First-principles data

Al3PAs2(110) surface (space group Cmc21), 11.9 Å film; HSE06; computed VBM–CBM gap: 2.41 eV
Ru-Ir compound RuIr (space group Cm); PBEsol; D(E) averaged from about 0.4 eV below to about 0.4 eV above EF: 0.930 states/eV per atom
barium palladium rhodium germanide BaPdRhGe2 (space group I-4m2), neutral H in an interstitial position (H_i), 25-atom cell; r2SCAN; largest displacement of a host atom: 0.123 Å
magnesium bismuth telluride MgBi2Te4 (space group R-3m); LDA; computed minimum vertical band gap: 0.628 eV
Ba-Sr-Mg compound Ba3SrMg4 (space group P4/mmm), neutral H in an interstitial position (H_i), 32-atom cell; PBEsol; D(E) averaged from about 0.4 eV below to about 0.4 eV above EF: 0.917 states/eV per atom
YSiO(11-20) surface (space group R-3m), 7.5 Å film; rev-vdW-DF2 (remark: doubtful: the gap is so narrow that the bands may be crossed or inverted); computed minimum vertical band gap: 0.113 eV
rubidium platinum arsenide Rb4PtAs2 (space group R-3m), As-site Te (TeAs), 1 in 8; rev-vdW-DF2; D(E) averaged from about 0.4 eV below to about 0.4 eV above EF: 0.661 states/eV per atom
strontium magnesium antimonide Sr2MgSb2 (space group Cmc21); PBEsol; softest optical mode frequency at q = 0 (negative if unstable): 58.72 cm-1
Hf-Cu-Sn compound HfCuSn (space group P31m), Cu-site Li (LiCu), 1 in 9; r2SCAN; D(E) averaged from about 0.4 eV below to about 0.4 eV above EF: 0.406 states/eV per atom
Co-Cu-Al compound CoCuAl5 (space group R3m); MACE-MPA-0 (machine-learned potential); c44: 38.23 GPa; ν_VRH: 0.334; longitudinal sound velocity vl (polycrystalline): 5.843 km/s; aggregate shear-wave velocity VS: 2.921 km/s; θD from elastic constants: 401.0 K
B2 RhGa (space group Pm-3m), neutral Ga vacancy defect (VGa), 32-atom cell, Rh-rich; r2SCAN; defect formation energy: -0.75 eV
Ba4Se2IBr (space group P2/m), neutral H in an interstitial position (H_i), 32-atom cell, from the pure elements; rMS-RPBEl (remark: doubtful: it includes the strain energy of another functional's geometry); defect formation energy: -0.47 eV
platinum pernitride (PtN2) (space group Pa-3), Pt-site Mn (MnPt), 25% Mn; HSE06; computed E_LUMO − E_HOMO: 0.144 eV; net spin magnetic moment per cell: 3 μ_B; maximum atom-resolved spin moment: 3.319 μ_B
cesium chromium selenide CsCrSe2 (space group R-3m), (11-20) surface, 7.7 Å film; r2SCAN+rVV10; EA: 2.88 eV
Nb2AsP(010) surface (space group Imm2), 15.3 Å film; PET-OMat-S (machine-learned potential); surface formation energy: 2.19 J/m2
Sr-Mg-Al compound SrMgAl4 (space group P6/mmm), (10-10) surface, 8.0 Å film; HLE17 (remark: doubtful); D(E) averaged from about 0.2 eV below to about 0.2 eV above EF: 0.465 states/eV per atom